Crystal, Space group, System, Method, Remark, Theoretical energy band gap [eV], lab value
corundum-type In2O3, R-3c, +2.25% shear strain between [1-100] and [11-20], LDA, -, 1.1, "unstrained In2O3 (corundum (α), R-3c): optical gap = 3.7 eV"
monoclinic Co2Pt2NiAl, C2/m, all spins aligned parallel, PBEsol+SOC, -, 0.0, -
monoclinic SrTa2Sb2O11, Cm, -, ωB97X, -, 8.9, -
Nb3Mo13, Amm2, -2.4% biaxial strain in the (001) plane, r2SCAN, -, 0.0, -
tetragonal ordered CaHf0.5Ti0.5O3, I4/m, +2.4% strain applied along the [100] axis, RS-DDH, -, 4.7, -
Co2AuSn4, R-3m, at 2.5 GPa, WC, -, 0.0, -
trigonal Cr4Co2CAs, P-3m1, -, HSE06, -, 0.0, -
HfZr4Zn5, P4/mmm, -0.8% uniaxial strain along [100], r2SCAN, -, 0.0, -
HfTi2SSe5, P3m1, -, HSE06+D3(BJ), doubtful, 0.4, -
half-Heusler YNiBi, F-43m, "+2% equibiaxial strain in (001), other strain components zero", PBEsol, doubtful: the gap is so narrow that the bands may be crossed or inverted, 0.1, -
tetragonal Rh3IrAl4, P4/mmm, (110)-plane biaxial strain: +1%, r2SCAN, -, 0.0, -
rhombohedral InAl6P6Sb, R3m, with the lattice vectors of GaAl6P6Sb, TASK, -, 0.4, -
cubic Mn2FeSi, F-43m, -, HSE06, doubtful, 0.0, -
monoclinic HfVS3Se, Pm, -, HSE06, doubtful, 0.2, -
tetragonal Co2NiIn3, I4/mmm, I4/mmm atomic arrangement with 67% mixed pairs, PBEsol, -, 0.0, -
triclinic C28H30O2S2, P-1, under an applied pressure of 1.5 GPa, r²SCAN+D4, -, 0.6, -